Calculated properties

Ag2In3 [P4/mbm], (100) surface, 3.7 Å film | vdW-DF-cx (remark: doubtful: it includes the strain energy of another functional's geometry) | specific surface energy 0.83 J/m2
Ca2PdAu [Fm-3m], (110) surface, 10.0 Å film | PET-OMAD-S (machine-learned potential) | specific surface energy 0.62 J/m2
Cu5 Mg1 [C2/m], (100) surface plane, slab thickness = 15.5 Å | WC (remark: doubtful: it includes the strain energy of another functional's geometry) | specific surface energy 2.15 J/m2
UHg2 [P6/mmm], (10-11) surface, 9.8 Å film | MS-B86bl (remark: doubtful: it includes the strain energy of another functional's geometry) | specific surface energy 0.97 J/m2
Pb2 S3 Sn1 [Imm2], (010) surface plane, slab thickness = 8.8 Å | DFT (LDA) (remark: doubtful: it includes the strain energy of another functional's geometry) | specific surface energy 0.42 J/m2
Ga1 Hf1 Pd1 Ru1 [I4̄m2], (100) surface plane, slab thickness = 8.4 Å | DFT (r2SCAN) | specific surface energy 2.05 J/m2
Br4 K2 Sn1 [C2/m], (100) surface plane, slab thickness = 12.4 Å | N12 (remark: doubtful: it includes the strain energy of another functional's geometry) | specific surface energy 0.05 J/m2
Al1 Ga4 N2 P3 [R3m], (112̄0) surface plane, slab thickness = 3.6 Å | DFT (r2SCAN) | specific surface energy 0.45 J/m2
Co1 Ge2 Nb1 [P4/nmm], (100) surface plane, slab thickness = 7.4 Å | DFT (r2SCAN) | specific surface energy 1.89 J/m2
Co1 Ru5 [R32], (101̄0) surface plane, slab thickness = 8.0 Å | DFT (r2SCAN) | specific surface energy 3.16 J/m2
Ru1 Si2 Ta2 [C2/m], (100) surface plane, slab thickness = 8.6 Å | DFT (r2SCAN) | specific surface energy 2.38 J/m2
As2 Ba1 Pt2 [I4/mmm], (100) surface plane, slab thickness = 8.9 Å | r2SCAN+SOC (remark: doubtful: it includes the strain energy of another functional's geometry) | specific surface energy 0.83 J/m2
Co1 Pd1 Pt1 V1 [I4̄m2], (100) surface plane, slab thickness = 9.3 Å | DFT (PBEsol) (remark: doubtful) | specific surface energy 2.65 J/m2
Ti1 W4 [I4/m], (110) surface plane, slab thickness = 10.0 Å | mBEEF (remark: doubtful: it includes the strain energy of another functional's geometry) | specific surface energy 3.87 J/m2
Ge2 Ru3 Sc3 Si1 [P6̄2m], (101̄0) surface plane, slab thickness = 6.0 Å | vdW-DF2 (remark: doubtful: it includes the strain energy of another functional's geometry) | specific surface energy 1.43 J/m2
Nb1 Si1 Y1 [P4/nmm], (100) surface plane, slab thickness = 9.9 Å | hybrid DFT (HSE06) (remark: doubtful: it includes the strain energy of another functional's geometry) | specific surface energy 1.91 J/m2
Al1 Ge1 P1 Sr2 [P2₁/m], (010) surface plane, slab thickness = 8.5 Å | DFT (r2SCAN) | specific surface energy 0.70 J/m2
matlockite-type BaFCl, (100) surface plane, slab thickness = 10.9 Å | DFT (PBEsol) | specific surface energy 0.47 J/m2
Au2 In1 Zn2 [I4/mmm], (101) surface plane, slab thickness = 10.7 Å | r2SCAN+D3(BJ)+SOC (remark: doubtful: it includes the strain energy of another functional's geometry) | specific surface energy 1.14 J/m2
Fe1 Ni6 [R3̄], (101̄1) surface plane, slab thickness = 4.1 Å | EAM (force field) | specific surface energy 2.07 J/m2
Ba1 Mn1 P1 [P4/nmm], (100) surface plane, slab thickness = 3.8 Å | SevenNet-l3i5 (machine-learned potential) | specific surface energy 0.65 J/m2
Mn1 Ni6 Pt5 [Cmmm], (010) surface plane, slab thickness = 16.8 Å | DFT (r2SCAN) (remark: doubtful) | specific surface energy 2.14 J/m2
As1 Te1 Y1 [Pnma], (001) surface plane, slab thickness = 8.0 Å | DFT (r2SCAN) | specific surface energy 0.76 J/m2
Ag1 Ir2 Mg6 [P3̄m1], (0001) surface plane, slab thickness = 8.5 Å | DFT (r2SCAN) | specific surface energy 1.11 J/m2
Co4 Cu1 Ni1 [P3m1], (112̄0) surface plane, slab thickness = 3.7 Å | MACE-MPA-0 (machine-learned potential) | specific surface energy 2.36 J/m2
Au6 Bi1 Sn2 [C2/c], (001) surface plane, slab thickness = 7.0 Å | DFT (PBEsol) | specific surface energy 0.50 J/m2
B2 ScIr [Pm-3m], (110) surface, 6.8 Å film | r2SCAN+rVV10 | specific surface energy 2.27 J/m2
Hf5Pd3 [P4/mmm], (110) surface, 9.1 Å film | DFT (PBEsol) | specific surface energy 1.91 J/m2
Cu1 La1 O3 [Pbcm], (110) surface plane, slab thickness = 7.6 Å | hybrid DFT (HSE06) | specific surface energy 1.04 J/m2
In3 Se4 [C2/m], (110) surface plane, slab thickness = 11.4 Å | r2SCAN-L (remark: doubtful: it includes the strain energy of another functional's geometry) | specific surface energy 0.22 J/m2
Co1 Si2 W1 Zr1 [I4̄m2], (100) surface plane, slab thickness = 7.5 Å | rVV10 (remark: doubtful: it includes the strain energy of another functional's geometry) | specific surface energy 2.08 J/m2
ordered Hg₀.₅Zn₀.₅S [Cm], (010) surface plane, slab thickness = 9.8 Å | Stillinger-Weber (force field) | specific surface energy 0.89 J/m2